First-principles data

Crystal; Symmetry; Functional; Result
V₂B₃; Cmcm, orthorhombic; r²SCAN; "ωp 4.56 eV; vF,rms 4.08 ×10⁵ m/s; product of electrical resistivity ρ and carrier mean free path λ 10.3 ×10⁻¹⁶ Ω m²; ħω_p,min 4.03 eV; maximum plasma frequency 5.07 eV; figure of merit ρλ along the optimal transport axis 8.21 ×10⁻¹⁶ Ω m²"
Pd₅AlSn; P4/mmm, tetragonal; r²SCAN; "mean Bader charge on palladium atoms -0.50 e; mean Bader charge on aluminum atoms 1.76 e; mean Bader charge on tin atoms 0.76 e"
In₂Ga₆Al; Cmmm, orthorhombic; r²SCAN; volume per atom 20.5 Å3/atom
NaMg₂TiF₈; Cmmm, orthorhombic; r²SCAN+U; "effective hole mass parallel to b 14 m_0; mh* along a 22 m_0"